Crystal & Space group & Functional & Remark & Result \\
\hline
Rb$_{2}$Th$_{2}$O$_{5}$ & C2/m, #12 & PBE, of the electrons alone & - & refractive index 1.840; birefringence 0.190 \\
Au4TlPbSb2 & Pm & r2SCAN meta-GGA & - & magnetization M 0.00 μB/atom \\
Rh$_{4}$SnB$_{2}$ & I4/mcm, #140 & r2SCAN meta-GGA & - & calculated bandgap 0.00 eV \\
willemite (zinc silicate) & - & r²SCAN+rVV10 & without LO-TO splitting & highest phonon wavenumber at q = 0 (without LO–TO splitting) 982 cm^-1 \\
ZnTe$_{2}$O$_{5}$ & Pbcn, #60 & HSE06 hybrid DFT & - & calculated bandgap 3.34 eV \\
Dion–Jacobson RbSr$_{2}$Nb$_{3}$O$_{10}$ & - & HSE06 hybrid DFT & - & magnetization M 0.00 μB/atom \\
BaAgAuSe2 & I-4m2 & r²SCAN+rVV10 & - & magnetization M 0.00 μB/atom \\
TlFeS$_{2}$ & I$\bar{4}$m2, #119 & HSE06 hybrid DFT & - & calculated minimum direct band gap 2.10 eV \\
KHfS$_{2}$ & P6$_{3}$/mmc, #194 & DFT (PBE) & - & magnetization M 0.09 μB/atom \\
ZrIr$_{2}$B$_{2}$ & P3$_{1}$, #144 & r2SCAN meta-GGA & - & enthalpy of formation -0.74 eV atom⁻¹ \\
Pd2AgCd & I4/mmm & DFT (PBEsol) & - & volumetric mass density 11.25 g/cm3; electronic DOS g(E$_{F}$) 0.25 per eV per atom \\
CsRbSe & P4/nmm, #129 & PBEsol, with HSE06's band energies & - & acoustic phonon contribution to electron resistivity (to the nearest 5%) 0.0 %; μ$_{n}$ in the basal plane of a hexagonal, trigonal or tetragonal structure 45 cm² V⁻¹ s⁻¹ \\